Simulation summary

Tantalum on the germanium site in beta-trigermanium tetranitride (1-in-12 replacement) was studied in DFT (LDA) (remark: doubtful: it includes the strain energy of another functional's geometry), where its substitution energy equals -0.39 eV. Within DFT-PBEsol, silver on the zinc site (4-fold site) in SrAu2Zn2 (Cmme) (1-in-12 replacement) is found to have a substitution energy of 0.37 eV. Within DFT-PBEsol, yttrium on the hafnium site in HfZrZn4 (F-43m) (1-in-4 replacement) is found to have a substitution energy of -0.06 eV. Fluorine on the carbon site (site 3 of 5) in HfZr3MoC5 (R3m) (1-in-15 replacement) was studied in DFT-PBEsol, where its substitution energy equals -3.32 eV. Within SevenNet-0 (machine-learned potential), Pd substituting for Co (site 1 of 2) in NbWCo6 (P-6m2) (1 in 18) is found to have a substitution energy of 0.08 eV. Within DFT (LDA), Ge substituting for Si in YAu2Si2 (I4/mmm) (1 in 10) (remark: doubtful: it includes the strain energy of another functional's geometry) is found to have a substitution energy of 0.34 eV. Ag substituting for Li in LiIrSn4 (Fmmm) (1 in 4) was studied in SOGGA (remark: doubtful: it includes the strain energy of another functional's geometry), where its substitution energy equals 1.14 eV. Iron on the cobalt site (next to 6 Co, 2 Ge and 3 Si) in Co7Ge3Si (P3m1) (1-in-21 replacement) was studied in DFT-r2SCAN (remark: doubtful: the cells may differ in a second way, such as a distortion that only some of them made, so their differences needn't come from the stated change), where its substitution energy equals 0.05 eV.